[r2SCAN+rVV10] α-cristobalite SiO2(101) surface with 4.9 single silanol groups per nm², band of the antisymmetric Hf-Cl stretch of Cl bonded to Hf (one mode per cell) at the reacting site after the step Y-O-H* + HfCl4 → Y-O-HfCl3* + HCl (earlier: YCp3 binds at O-H and loses Cp as CpH, then H2O replaces the grafted group's Cp with OH, releasing CpH (twice)), A_cell = 1.6 nm² (remark: such values missed their lab check in r2SCAN+rVV10; one OH had gained or lost an atom beforehand, which the equation doesn't show; the product may have lower forms; less sure, as it couples to atoms that were held): harmonic wavenumber = 359 cm-1, harmonic wavenumber with D in place of H = 358 cm-1